Calculated properties

According to r2SCAN+rVV10, one Ar atom in Ta₂O₅ (amorphous) (at one cell's bottleneck, in a ring of 5 Ta and 5 O atoms, centred 0.56 Å from the nearest atom of the undisturbed glass, closest contact Ar to O 2.55 Å, at the transition state) (remark: a learned potential made the glass; bonds of the glass change) has a harmonic wavenumber of the guest with the glass held still (highest mode) of 320 cm-1 and a harmonic wavenumber of the guest with the glass held still (2nd highest mode) of 270 cm-1.